Calculated properties

SnGa2Mn2 (space group C2/m) was studied in r2SCAN meta-GGA, where its volume per atom equals 17.9 A^3/atom.
Within r2SCAN meta-GGA, holmium thiophosphate (HoPS4) (space group I41/acd) is found to have a volume per atom of 22.6 A^3/atom.
Within r2SCAN meta-GGA, MoTi2C2 (space group C2/m) is found to have a volume per atom of 11.8 A^3/atom.
Sr2Cs3Br4Cl3 (space group Imm2) was studied in r²SCAN+rVV10, where its volume per atom equals 40.1 A^3/atom.
Co3FeTi2 (space group P-3m1) was studied in r2SCAN meta-GGA, where its volume per atom equals 12.7 A^3/atom.
PuCeK2S4 (space group P2/m) was studied in r²SCAN+rVV10, where its volume per atom equals 27.4 A^3/atom.
Within r2SCAN meta-GGA, SrCaIr4 (space group F-43m) is found to have a volume per atom of 18.4 A^3/atom.
BiSn3Ta12 (space group Pmmm) was studied in r2SCAN meta-GGA, where its volume per atom equals 18.7 A^3/atom.